DFT results

At the DFT (LDA) level, cobalt diboride [Pmmn] shows a volume per atom of 7.5 Å3/atom. At the DFT-r2SCAN level, Pt5Co [P-62m] shows a net magnetization of 0.73 μB/atom. According to DFT-PBEsol, V2MgTe4 [C2/m] has a formation energy from the elements of -0.44 eV atom⁻¹. At the DFT-r2SCAN level, In4PdNi [P4/mmm] shows a lowest optical-branch frequency at the BZ center (negative for an imaginary mode) of 80.36 cm⁻¹. At the PET-OMat-S (machine-learned potential) level, YSc2Rh3Ni6 [C2/m] shows a volume per atom of 14.1 Å3/atom. According to DFT-HSE06, InSrGeH [P3m1] (constrained to the SrInSnH lattice) has a calculated minimum direct band gap of 0.457 eV. According to r2SCAN+rVV10, InSb3Se3Te3 [Pm] (remark: without LO-TO splitting) has a highest phonon wavenumber at q = 0 (without LO–TO splitting) of 192 cm⁻¹. At the optPBE-vdW level, Pb3CaF8 [Pm-3m] shows a volume per atom of 16.9 Å3/atom. At the DFT-r2SCAN level, Tl2LiKO2 [Cm] shows an average Li-site bond length (3 nearest neighbors) of 2.016 Å. According to PET-MAD-S 1.6 (machine-learned potential), ordered Ti2Mg0.5Cd0.5 [Cmmm] has a volume per atom of 18.3 Å3/atom. According to DFT-HSE06, Si2CN4 [Aea2] (+2.4% strain applied along the [100] axis) has a largest N–ligand distance in the first coordination shell of 1.738 Å and an average lateral strain of -0.470 %. At the TASK level, Pt2Co3Al [P2/m] shows an electronic density of states near the Fermi level (within about 0.2 eV) of 0.981 states/eV per atom, a spin polarization around the Fermi energy of -72.59 % and a maximum site-projected spin moment of 1.926 μB. At the DFT-HSE06 level, BaCa2Br6 [P-31m] (+2.4% uniaxial strain along [0001]) shows an average lateral strain of -0.760 %. According to MACE-MPA-0 (machine-learned potential), ZnLaSi [I41md] has a volume per atom of 22.4 Å3/atom. According to DFT-r2SCAN, ZrHfEu2P4 [P2/m] (remark: not the ground state) has an electronic density of states near the Fermi level (within about 0.2 eV) of 1.257 states/eV per atom, a spin polarization around the Fermi energy of 88.93 %, a modulus of rigidity (Hill average) of 63.07 GPa, a Young's modulus E in the Hill approximation of 153.0 GPa, a maximum site-projected spin moment of 6.690 μB and a ν_VRH of 0.213. At the mBEEF level, TaCs3S2Po2 [Fmm2] (remark: doubtful) shows a harmonic mean of the directional hole effective masses of 1.439 mₑ.